First-principles data

Compound & Symmetry & System & Theory & Remark & Result \\
\hline
Cd$_{2}$MgO$_{4}$Zn & #1 & - & PBEsol & - & harmonic average of the effective mass of holes over crystal directions 0.386 m₀; energy relative to the composition-weighted average of CdZnO$_{2}$ and CdMgO$_{2}$ in their Cm forms -0.606 meV per atom \\
AgCdCuS$_{2}$SiTe$_{2}$ & #5 & - & PBEsol & doubtful: the gap is so narrow that the bands may be inverted & harmonic average of the effective mass of holes over crystal directions 0.472 m₀ \\
In4Se3S & Pm & - & r2SCAN+D3(BJ) & - & harmonic average of the effective mass of holes over crystal directions 0.253 m₀ \\
ZrS2 & R-3m & sheet, 1 layer & LDA & - & harmonic average of the effective mass of holes over crystal directions 0.229 m₀ \\
CrPS3Te & C2/m & - & mTASK & - & harmonic average of the effective mass of holes over crystal directions 0.917 m₀; largest local magnetic moment (spin contribution) 3.455 μB \\
Li4BaBiSb & P2/m & - & PBEsol & - & harmonic average of the effective mass of holes over crystal directions 0.262 m₀; energy relative to the composition-weighted average of Li$_{4}$BaBi$_{2}$ and Li$_{4}$BaSb$_{2}$ in their R$\bar{3}$m forms 1.006 meV per atom \\
MoTe$_{2}$ (molybdenum(IV) telluride) & #187 & - & LAK & doubtful & harmonic average of the effective mass of holes over crystal directions 1.774 m₀ \\
MgSeTe$_{7}$Zn$_{7}$ & #25 & - & optPBE-vdW & - & harmonic average of the effective mass of holes over crystal directions 0.197 m₀; energy relative to the composition-weighted average of Mg$_{8}$SeTe$_{7}$ and Zn$_{8}$SeTe$_{7}$ in their Pmm2 forms -8.356 meV per atom \\
SrYAuS3 & P21/m & - & r²SCAN & doubtful & harmonic average of the effective mass of holes over crystal directions 0.685 m₀ \\
CaCu$_{4}$O$_{4}$Sr & #119 & - & AM05 & - & harmonic average of the effective mass of holes over crystal directions 0.671 m₀ \\
Pb5SSe4 & I4/m & - & rSCAN & - & harmonic average of the effective mass of holes over crystal directions 0.138 m₀ \\
Ba$_{2}$Ga$_{2}$O$_{5}$ & #12 & - & WC & doubtful & harmonic average of the effective mass of holes over crystal directions 1.275 m₀ \\
SrZnO$_{2}$ (strontium zincate) & #63 & - & MS1 & doubtful & harmonic average of the effective mass of holes over crystal directions 1.225 m₀ \\
Mo3TeSSe4 & Cm & - & TPSS & - & harmonic average of the effective mass of holes over crystal directions 1.030 m₀ \\
MgAg2SiSSe3 & Cm & - & SCAN+rVV10 & - & harmonic average of the effective mass of holes over crystal directions 0.819 m₀ \\
Mg$_{4}$SeTe$_{3}$ & #38 & - & EV93 & - & harmonic average of the effective mass of holes over crystal directions 0.546 m₀ \\
TeSe2 & C2 & sheet, 3 layers & r2SCAN+D3(BJ) & - & harmonic average of the effective mass of holes over crystal directions 0.357 m₀ \\
Zn5In2TeSe7 & Cm & - & r²SCAN & - & harmonic average of the effective mass of holes over crystal directions 0.385 m₀; energy relative to the composition-weighted average of Zn$_{5}$In$_{2}$Se$_{8}$ and Zn$_{5}$In$_{2}$Te$_{8}$ in their I$\bar{4}$m2 forms 9.717 meV per atom \\
Bi4Sb2Se9 & C2/m & - & r2SCAN+D3(BJ) & - & harmonic average of the effective mass of holes over crystal directions 0.403 m₀; energy relative to the composition-weighted average of Bi$_{2}$Se$_{3}$ and Sb$_{2}$Se$_{3}$ in their P$\bar{3}$m1 forms -2.839 meV per atom \\
Ga$_{2}$O$_{7}$Si$_{2}$ & #12 & - & TASK & - & harmonic average of the effective mass of holes over crystal directions 1.784 m₀ \\
Ba$_{2}$I$_{2}$MgS$_{2}$ & #139 & - & TM & - & harmonic average of the effective mass of holes over crystal directions 0.894 m₀ \\
Re$_{2}$STe$_{3}$ & #2 & - & r2SCAN+D3(BJ) & - & harmonic average of the effective mass of holes over crystal directions 0.546 m₀ \\
CsMgP & #129 & - & TASK & doubtful & harmonic average of the effective mass of holes over crystal directions 1.009 m₀ \\
Cd$_{4}$Se$_{5}$Zn & #160 & - & PBEsol & - & harmonic average of the effective mass of holes over crystal directions 0.151 m₀; G$_{H}$ 16.84 GPa; E$_{VRH}$ 45.73 GPa; elastic constant C$_{11}$ 79.17 GPa; elastic constant C$_{12}$ 40.98 GPa \\
Al$_{2}$S$_{2}$Te & #12 & - & TASK & - & harmonic average of the effective mass of holes over crystal directions 0.382 m₀ \\
Au$_{2}$Ba$_{2}$Sc$_{2}$Se$_{5}$Te & #6 & - & r²SCAN & - & harmonic average of the effective mass of holes over crystal directions 0.490 m₀ \\
alpha-zirconium chloronitride & - & freestanding sheet, layer count 1 & LDA & - & harmonic average of the effective mass of holes over crystal directions 0.454 m₀ \\
Bi$_{5}$S$_{7}$SbTe$_{2}$ & #8 & - & r2SCAN+D4 & - & harmonic average of the effective mass of holes over crystal directions 0.486 m₀ \\
Al$_{2}$Se$_{4}$Te & #87 & - & sX-LDA & - & harmonic average of the effective mass of holes over crystal directions 0.890 m₀ \\
Br$_{2}$CY$_{2}$ & #166 & - & LDA (VWN) & doubtful & harmonic average of the effective mass of holes over crystal directions 0.838 m₀ \\
Al$_{4}$GaInSe$_{6}$ & #8 & - & rev-vdW-DF2 & - & harmonic average of the effective mass of holes over crystal directions 0.869 m₀; energy relative to the composition-weighted average of GaAl$_{2}$Se$_{3}$ and InAl$_{2}$Se$_{3}$ in their C2/m forms 3.366 meV per atom \\
Au$_{4}$Br$_{8}$LiNa$_{3}$ & #166 & - & PBEsol & doubtful & harmonic average of the effective mass of holes over crystal directions 1.560 m₀ \\